DFT results

BeGeCTe [I2$_1$2$_1$2$_1$] by DFT (PBEsol) → volume per atom 16.6 Å³ per atom